Simulation summary

- Cr2TaNbC4 (R-3m): GGA-PBEsol stiffness matrix element C13 178.5 GPa, stiffness matrix element C33 502.3 GPa, stiffness matrix element C44 228.4 GPa, largest single-site spin moment (m_max) 1.526 μ_B, Voigt-Reuss-Hill Poisson ratio ν_VRH 0.238, polycrystalline longitudinal elastic wave velocity vl 7.654 km s⁻¹
- ZrMoSeTe3 (P3m1): r2SCAN+rVV10 a 3.677 angstrom, lattice parameter c 13.83 angstrom
- Ba2Pt5Ga4 (Fmmm), Si substituting for Ga, 1 in 12: GGA-PBEsol average DOS within approximately ±0.4 eV of the Fermi level 0.383 states/eV per atom
- Ag4Cu (No. 166): GGA-PBEsol mean atomic volume 15.7 Å^3/atom
- Ba2Pt3CuGe4 (P-4m2), neutral Ge-on-Pt antisite (5-fold site), 30-atom cell: r2SCAN+SOC average DOS within approximately ±0.4 eV of the Fermi level 0.458 states/eV per atom
- AlB2As3 (No. 119): rSCAN (remark: doubtful: it includes the strain energy of another functional's geometry) E_f -0.09 eV atom⁻¹
- ZnHfN2 (No. 122), point defect Hf_{Zn}^0, 32-atom cell, μi = μi(pure element): BEEF-vdW (remark: doubtful: it includes the strain energy of another functional's geometry) formation energy -0.58 eV
- Sr2Mg6Sn3 (No. 157), point defect Sn_{Mg}^0 (10-fold site), 33-atom cell, μi = μi(pure element): PET-OMAD-S (machine-learned potential) formation energy -0.38 eV
- Tl2SeBr6 (I4/m), (101) surface, 17.7 Å film: r²SCAN IP 6.81 eV
- AlGeO3 (No. 162): r²SCAN effective mass of electrons 0.43 m_0
- YVO4 (yttrium orthovanadate) (No. 141), point defect Sc_{Y}, 1 out of 6: r2SCAN+rVV10 (remark: doubtful: it includes the strain energy of another functional's geometry) substitution energy E_sub 1.22 eV
- Hf3NiGe2 (No. 62), (100) surface, slab thickness = 15.9 Å: r²SCAN mean distance to the closest neighbouring atom 2.513 angstrom, vertical distance between the film's topmost and bottommost nuclei 15.74 angstrom, minimum interatomic distance 2.355 angstrom